Simulation summary

BiCu2InO4 (P2/m) was studied in DFT-PBE, where its mean electron effective mass equals 0.57 m_e. Ba2HfZrO6 (P4/mmm) (-1.6% biaxial strain in the (110) plane) was studied in DFT-PBE, where its mean electron effective mass equals 0.50 m_e. Within AM05, silicon dioxide (C2/c) (ε_biax = -0.8% in the (010) plane) is found to have a mean electron effective mass of 0.56 m_e. When SiO2 (amorphous) is measured, the electron mass is 0.5 m_e (film, tunnelling effective mass, thermally grown thin oxide, Fowler-Nordheim tunnelling). A two-dimensional crystal of Sn3S4Se2 was studied in DFT-PBEsol (remark: doubtful), where its mean electron effective mass equals 0.35 m_e. Within r²SCAN+rVV10, LaLuTa2O8 (C2) (ε_biax = -2.4% in the (100) plane) is found to have a mean electron effective mass of 1.45 m_e. Within DFT-PBEsol, Pb3ZrTi2O9 (P4mm) (+2% biaxial strain in the (001) plane, other dimensions held) is found to have a mean electron effective mass of 0.87 m_e. Within DFT (LDA), tin(IV) chloride (P2/c) is found to have a mean electron effective mass of 0.65 m_e. Within DFT-PBE, HZO (P2_1/m) (shear strain of +3.38% between the [001] and [010] directions) is found to have a mean electron effective mass of 0.90 m_e. tungsten triselenide (P-42_1m) was studied in DFT (r2SCAN), where its mean electron effective mass equals 1.68 m_e. WMo3Te8 (P-6m2) was studied in r²SCAN+rVV10, where its mean electron effective mass equals 0.51 m_e. CsSnClIBr (P4/mmm) (ε_[100] = -1.2%, uniaxial) was studied in DFT (r2SCAN), where its mean electron effective mass equals 0.09 m_e. BaTiO2S (Pm) (ε_[010] = -1.6%, uniaxial) was studied in DFT-PBE (remark: doubtful), where its mean electron effective mass equals 1.12 m_e. Within DFT-PBE, α-sodium disulfide (P-62m) (ε_[1-100] = -2%, uniaxial) is found to have a mean electron effective mass of 0.38 m_e. Within DFT (r2SCAN), Sc5Al3N8 (P3m1) is found to have a mean electron effective mass of 0.63 m_e. Within DFT-PBE, a two-dimensional crystal of calcium hydride chloride is found to have a mean electron effective mass of 0.69 m_e. Al4AsSb3 (I-42m) (-2.4% biaxial strain in the (001) plane) was studied in DFT-PBEsol, where its mean electron effective mass equals 0.32 m_e. CdSn2ZnO4 (P4mm) was studied in DFT (r2SCAN), where its mean electron effective mass equals 0.38 m_e. perovskite potassium trifluorozincate (uniaxially strained by -2.25% along [001], zero transverse strain) was studied in rSCAN, where its mean electron effective mass equals 0.46 m_e. beta-copper mercury iodide (I-42m) (ε_[110] = +2.4%, uniaxial) was studied in GLLB-SC, where its mean electron effective mass equals 0.29 m_e. Within DFT (LDA), edgarbaileyite (Hg6Si2O7) (ε_[100] = +1.6%, uniaxial) is found to have a mean electron effective mass of 0.64 m_e. Within r²SCAN+rVV10, a sheet of Hf2ZrS2Se4 (remark: doubtful) is found to have a mean electron effective mass of 0.44 m_e. InGaO3 (R32) (ε_biax = -0.75% in the (0001) plane) was studied in PBE+D3(BJ), where its mean electron effective mass equals 0.17 m_e. Within revPBE+D3(BJ), ZnSnO2 (P4mm) (remark: doubtful) is found to have a mean electron effective mass of 0.33 m_e. Within DFT (r2SCAN), KBiZr2O6 (Amm2) is found to have a mean electron effective mass of 1.08 m_e. InScAl2N4 (P3m1) was studied in DFT-PBEsol, where its mean electron effective mass equals 0.26 m_e. CsPbCl2Br perovskite (P4/mmm) (ε_[100] = -1%, uniaxial) was studied in DFT-PBEsol, where its mean electron effective mass equals 0.20 m_e. Cs3IBr2 (P-6m2) was studied in PBEsol+D3(BJ), where its mean electron effective mass equals 0.36 m_e. Within LAK, Tl2CsScF6 (I4/m) (at 2 GPa) is found to have a mean electron effective mass of 0.51 m_e. Si2GeO6 (C222) (ε_biax = -1% in the (100) plane) was studied in DFT-PBEsol, where its mean electron effective mass equals 0.54 m_e. SnPb3O4 (I4mm) (ε_biax = +2.4% in the (001) plane) was studied in SCAN, where its mean electron effective mass equals 0.30 m_e. Within PBE+D3(BJ), As2Te2S (R3m) is found to have a mean electron effective mass of 0.08 m_e. InGa3Al2P2As4 (P1) (ε_[100] = -2%, uniaxial) was studied in DFT-PBEsol, where its mean electron effective mass equals 0.09 m_e.